First-principles data

r2SCAN gives PtAgBi6 in R-3 (remark: without LO-TO splitting) an ω_max(Γ) of 129 cm⁻¹.
PBEsol gives Hf2NiAg3 in P4mm (remark: without LO-TO splitting) an ω_max(Γ) of 186 cm⁻¹.
PET-OMat-S (machine-learned potential) gives Rb2CaZn2S4 in C2/m (remark: without LO-TO splitting) an ω_max(Γ) of 314 cm⁻¹.
PET-MAD-S 1.6 (machine-learned potential) predicts that Ba2SnBi2 in Cmc21 (remark: without LO-TO splitting) has an ω_max(Γ) of 134 cm⁻¹.
PET-OMat-S (machine-learned potential) gives V3WCr in C2/m (remark: without LO-TO splitting) an ω_max(Γ) of 289 cm⁻¹.
PBEsol predicts that Y3Ge2Si2 in C2/m (remark: without LO-TO splitting) has an ω_max(Γ) of 405 cm⁻¹.
PBEsol predicts that Sc4Rh5In in P4/mmm (remark: without LO-TO splitting) has an ω_max(Γ) of 336 cm⁻¹.
SevenNet-l3i5+D3(BJ) (machine-learned potential) predicts that Sn3PtS8 in P2/m (remark: without LO-TO splitting) has an ω_max(Γ) of 316 cm⁻¹.
SevenNet-l3i5 (machine-learned potential) predicts that Ba2TmCu3O6 in P4/mmm (remark: without LO-TO splitting) has an ω_max(Γ) of 617 cm⁻¹.
PBEsol gives Rb3As2 in C2/c (remark: without LO-TO splitting) an ω_max(Γ) of 259 cm⁻¹.
PBEsol predicts that Pd8SnSb2 in C2/m (remark: without LO-TO splitting) has an ω_max(Γ) of 214 cm⁻¹.
rVV10 predicts that ZrSe2I2 in C2/m (remark: without LO-TO splitting) has an ω_max(Γ) of 292 cm⁻¹.
PBEsol gives YCu4Zn2 in I4/mmm (remark: without LO-TO splitting) an ω_max(Γ) of 278 cm⁻¹.
SevenNet-0 (machine-learned potential) predicts that ScPt2Zn in I-4m2 (remark: without LO-TO splitting) has an ω_max(Γ) of 178 cm⁻¹.
PBEsol gives FrNa2P in Pmmn (remark: without LO-TO splitting) an ω_max(Γ) of 225 cm⁻¹.
PET-MAD-S 1.6 (machine-learned potential) gives Cd4ZnSTe4 in Imm2 (remark: without LO-TO splitting) an ω_max(Γ) of 240 cm⁻¹.
PBEsol predicts that Ra2PdO3 in Immm (remark: without LO-TO splitting) has an ω_max(Γ) of 479 cm⁻¹.
PET-OMat-S (machine-learned potential) gives CoAl2Si2 in C2/m (remark: without LO-TO splitting) an ω_max(Γ) of 420 cm⁻¹.
r2SCAN gives MgMnSi in P4/nmm (remark: doubtful; without LO-TO splitting) an ω_max(Γ) of 357 cm⁻¹.
PBEsol predicts that Y4Ir2Pd in R-3m (remark: without LO-TO splitting) has an ω_max(Γ) of 188 cm⁻¹.
PBEsol gives V5Mn6Ge in Cmmm (remark: without LO-TO splitting) an ω_max(Γ) of 368 cm⁻¹.
MACE-MPA-0 (machine-learned potential) gives In3Ga2Te5 in C2/m (remark: without LO-TO splitting) an ω_max(Γ) of 109 cm⁻¹.
PBEsol predicts that HT-TiPtGe in Pnma (remark: without LO-TO splitting) has an ω_max(Γ) of 305 cm⁻¹.
PET-MAD-S 1.6 (machine-learned potential) predicts that Ba3Al2GeSi in Imm2 (remark: without LO-TO splitting) has an ω_max(Γ) of 350 cm⁻¹.